DFT results

Within r²SCAN with a full core hole, an O atom (neighbours Ga at 1.86 Å (which has 4 O), Zn at 1.94 Å (4 O), In at 2.21 Å (6 O)) in low-density amorphous structure of InGaZnO4 at 5.24 grams per cubic centimetre (defect-free, quenched sample 5, 1 eV broadening, energy scale calibrated to ZnO's measured peak) (remark: not checked against measurements; a learned potential made the glass) is found to have a peak absorption cross section at the oxygen K edge (1st peak out of 4) of 1.03 Mb, a σ_peak (O K-edge, 2nd of 4 peaks) of 0.85 Mb, a σ_abs at the 3rd of 4 O K-edge peaks of 0.49 Mb and an O K-edge XAS intensity at the top of peak 4 of 4 (as a cross section) of 0.50 Mb. An O atom (neighbours Ga at 1.91 Å (which has 5 O), Ga at 2.02 Å (4 O), In at 2.32 Å (6 O), In at 2.35 Å (6 O); 1.75 Å from the defect) at an O vacancy (charge +2; the missing O was bonded to 3 Ga; nearest metals Ga at 1.6 Å, Ga at 2.3 Å, Ga at 3.0 Å, Ga at 3.2 Å and Ga at 3.3 Å) in non-crystalline In–Ga–Zn oxide with [In]:[Ga]:[Zn] = 1:4:1 (1 eV broadening, energy scale calibrated to ZnO's measured peak) was studied in r²SCAN with half a core hole (remark: not checked against measurements; a learned potential made the glass; includes a lasting rearrangement of the glass), where its peak absorption cross section at the oxygen K edge (1st peak out of 4) equals 1.26 Mb, its σ_peak (O K-edge, 2nd of 4 peaks) equals 0.80 Mb, its σ_abs at the 3rd of 4 O K-edge peaks equals 0.79 Mb and its O K-edge XAS intensity at the top of peak 4 of 4 (as a cross section) equals 0.52 Mb. Within r²SCAN with half a core hole, an O atom (neighbours Ga at 1.82 Å (which has 4 O), Ga at 1.82 Å (4 O), Zn at 1.93 Å (4 O)) in a-Ga-Zn-O (cation ratio Ga:Zn = 1:2) (defect-free, quenched sample 6, 1 eV broadening, energy scale calibrated to ZnO's measured peak) (remark: not checked against measurements; a learned potential made the glass) is found to have a peak absorption cross section at the oxygen K edge (1st peak out of 3) of 1.11 Mb, a σ_peak (O K-edge, 2nd of 3 peaks) of 1.13 Mb and a σ_abs at the 3rd of 3 O K-edge peaks of 0.65 Mb. An O atom (of a hydroxyl; neighbours Ga at 1.87 Å (which has 4 O), Ga at 1.99 Å (5 O); H at 0.969 Å; 0.97 Å from the defect) at interstitial H (charge +1; as a hydroxyl; nearest metals Ga at 2.4 Å, Ga at 2.5 Å, Ga at 2.6 Å, Ga at 3.0 Å and Ga at 3.4 Å) in a-In-Ga-O (cation ratio In:Ga = 1:5) (1 eV broadening, energy scale calibrated to ZnO's measured peak) was studied in r²SCAN with half a core hole (remark: not checked against measurements; a learned potential made the glass), where its peak absorption cross section at the oxygen K edge (1st peak out of 3) equals 1.26 Mb, its σ_peak (O K-edge, 2nd of 3 peaks) equals 0.98 Mb and its σ_abs at the 3rd of 3 O K-edge peaks equals 0.86 Mb.